{"formula": "triclinic Ni2V3W(PO4)6", "sg": "#1", "xc": "r2SCAN+U", "total magnetic moment per atom [Bohr magnetons per atom]": 0.0}
{"formula": "CsAgInBr6", "sg": "C2", "xc": "r2SCAN+rVV10", "total magnetic moment per atom [Bohr magnetons per atom]": 0.0}
{"formula": "orthorhombic NbCoB2", "sg": "#62", "xc": "r2SCAN meta-GGA", "total magnetic moment per atom [Bohr magnetons per atom]": 0.0}
{"formula": "Zr3VPt12", "sg": "P4/mmm", "xc": "r2SCAN meta-GGA", "total magnetic moment per atom [Bohr magnetons per atom]": 0.0}